Compound	Case	Functional	Remark	G_ads (harmonic), 10 Pa, 200 °C [eV]	G_ads (harmonic), 10 Pa, 300 °C [eV]	G_ads (harmonic), 10 Pa, 400 °C [eV]
AlH(N(CH3)2)2 adsorbed on Al-terminated γ-TiAl(110)	-	r2SCAN+rVV10//rev-vdW-DF2	the same calculation in rev-vdW-DF2 missed its lab check on binding energies; the slab's lower magnetic state isn't used	-1.58	-1.27	-0.95
HCN adsorbed on Co(0001)	-	RPBE//rev-vdW-DF2	the same calculation in rev-vdW-DF2 missed its lab check on binding energies	0.21	0.47	0.72
Al(CH3)F2(ads) on IrAl(110) with Al/Ir termination	-	r2SCAN+rVV10//rev-vdW-DF2	the same calculation in rev-vdW-DF2 missed its lab check on binding energies	-0.94	-0.66	-0.39
Al(CH3)2Cp adsorbed on Al-terminated Al3Ta(110)	-	r2SCAN+rVV10//rev-vdW-DF2	the same calculation in rev-vdW-DF2 missed its lab check on binding energies; some starts fell apart, so it may be short-lived	-0.17	0.13	0.44
Ru(0001) with adsorbed CF3CHO	-	optB88-vdW//rev-vdW-DF2	the same calculation in rev-vdW-DF2 missed its lab check on binding energies	-0.21	0.08	0.36
MoF5 adspecies on the Si termination of tetragonal MoSi2(112)	-	r2SCAN+rVV10//rev-vdW-DF2	the same calculation in rev-vdW-DF2 missed its lab check on binding energies	-1.98	-1.69	-1.40
CH4(ads) on RhAl(110) with Al/Rh termination	-	optB88-vdW//rev-vdW-DF2	the same calculation in rev-vdW-DF2 missed its lab check on binding energies	0.63	0.78	0.92
Mo(111) with adsorbed C2H4	-	rev-vdW-DF2	this method missed its lab check on binding energies	-0.39	-0.14	0.11
CH3CH(CH3)NCH2 adsorbed on Ni/Si-terminated NiSi(111)	-	optB88-vdW//rev-vdW-DF2	the same calculation in rev-vdW-DF2 missed its lab check on binding energies	-1.05	-0.76	-0.47
(CH3)2NNH2 adsorbed on W(110)	-	r2SCAN+rVV10//rev-vdW-DF2	the same calculation in rev-vdW-DF2 missed its lab check on binding energies	-0.74	-0.46	-0.19
cyclo[CH2CH2CH2CH2CH2CH2CHCH] adsorbed on Si-terminated IrSi(011) (axes b < a < c)	-	optB88-vdW//rev-vdW-DF2	the same calculation in rev-vdW-DF2 missed its lab check on binding energies	0.01	0.30	0.59
CH3CH(CH3)NCCH2(ads) on NiAl(110) with Al/Ni termination	-	r2SCAN+rVV10//rev-vdW-DF2	the same calculation in rev-vdW-DF2 missed its lab check on binding energies	-0.63	-0.33	-0.03
SiO(ads) on Al3Sc(111) with Al/Sc termination	-	rev-vdW-DF2	this method missed its lab check on binding energies	-1.41	-1.17	-0.93
Al(dmap)(CH3)2 adsorbed on Cu(111)	dmap: 1-dimethylamino-2-propoxide	optB88-vdW//rev-vdW-DF2	the same calculation in rev-vdW-DF2 missed its lab check on binding energies	0.24	0.52	0.79
Hacac adsorbed on Al-terminated RuAl(100)	Hacac: acetylacetone (enol)	rev-vdW-DF2	this method missed its lab check on binding energies; some starts fell apart, so it may be short-lived	-1.09	-0.78	-0.47
BH2OC(CF3)(CHC(CF3)(O)) on Rh(111)	-	optB88-vdW//rev-vdW-DF2	the same calculation in rev-vdW-DF2 missed its lab check on binding energies; a bond is so stretched that an adsorbate may be little more than its pieces; some starts fell apart, so it may be short-lived	-0.98	-0.68	-0.39